HSE06 gives neutral interstitial O in K₃CrO₈ (space group I4̄2m, No. 121) (24-atom supercell, elemental reference states) (remark: doubtful: it includes the strain energy of another functional's geometry) a formation energy of 1.59 eV.
BEEF-vdW predicts that neutral interstitial H in CaAu₂Ge₂ (space group I4/mmm, No. 139) (25-atom supercell, elemental reference states) (remark: doubtful: it includes the strain energy of another functional's geometry) has a formation energy of 0.92 eV.
OFR2 gives a neutral vacant Pt site in RhPt₃Sb₈ (space group R3̄, No. 148) (24-atom supercell, elemental reference states) (remark: doubtful: it includes the strain energy of another functional's geometry) a formation energy of 3.44 eV.
PET-OMat-S (machine-learned potential) predicts that a neutral vacant Au site in Ti₄AuInN₂ (space group P6̄m2, No. 187) (32-atom supercell, elemental reference states) has a formation energy of 1.81 eV.
MS-PBEl predicts that a neutral vacant P site in Ga₄AlN₄P (space group Imm2, No. 44) (50-atom supercell, elemental reference states) (remark: doubtful: it includes the strain energy of another functional's geometry) has a formation energy of -0.66 eV.
PBEsol gives a neutral Si vacancy (site 1 of 3) in Mg3GeSi4N8 (space group C2) (32-atom cell, from the pure elements) a formation energy of 5.22 eV.
HSE06 gives neutral interstitial Y in Ca₄Y₃ScTe₈ (space group R3̄m, No. 166) (32-atom supercell, elemental reference states) (remark: doubtful: it includes the strain energy of another functional's geometry) a formation energy of 2.78 eV.
r2SCAN+rVV10+SOC predicts that a neutral Cd-on-Zn antisite (site 1 of 3) in Cd₂HgZn₃S₆ (space group Pm, No. 6) (24-atom supercell, elemental reference states) (remark: doubtful: it includes the strain energy of another functional's geometry) has a formation energy of 0.39 eV.
HSE06 gives a neutral Te vacancy in Ag2HgSnS3Te (space group Cm) (32-atom cell, from the pure elements) a formation energy of 0.94 eV.
HSE06 gives a neutral Ni vacancy (site 1 of 2) in MoPtNi2 (space group Pnma) (32-atom cell, from the pure elements) (remark: doubtful: it includes the strain energy of another functional's geometry) a formation energy of 1.56 eV.
r2SCAN+SOC gives neutral interstitial H in Mg₂Hf₂Ti (space group I4/mmm, No. 139) (25-atom supercell, elemental reference states) (remark: doubtful: it includes the strain energy of another functional's geometry) a formation energy of -0.71 eV.
r2SCAN+rVV10 predicts that neutral interstitial N in Ba₂Mg₆Ge₃ (space group P31m, No. 157) (33-atom supercell, elemental reference states) has a formation energy of -1.43 eV.